Simulation summary

With optB86b-vdW, we obtain for tetragonal ordered W₂.₅Mo₀.₅Si in P4̄m2 (constrained to the V₅MoSi₂ lattice) a mean density of states in a window of roughly ±0.2 eV centred on EF of 0.379 states/eV per atom.

Calculations on tetragonal BiGa₂Sr in P4/mmm (constrained to the SrSn₂Bi lattice) with GGA-PBEsol yield a mean density of states in a window of roughly ±0.2 eV centred on EF of 0.448 states/eV per atom.

With DFT-LDA, we obtain for rhombohedral ordered Sn₂.₅Si₁.₅C in R3m a mean density of states in a window of roughly ±0.2 eV centred on EF of 0.475 states/eV per atom.

With HSE, we obtain for tetragonal Co₂PdPtSi₂ in P4mm ([110] axis strained uniaxially by +1.5%) a mean density of states in a window of roughly ±0.2 eV centred on EF of 0.351 states/eV per atom, an E_strained − E_unstrained of 2.296 meV per atom and an axial stress under uniaxial loading (tensile positive) of 3.958 GPa.